Simulation summary

tungsten ditelluride (Pa3̄); PET-MAD-S 1.6 (machine-learned potential) (remark: doubtful: it includes the strain energy of another functional's geometry); energy relative to the 2H phase: 442.3 meV/atom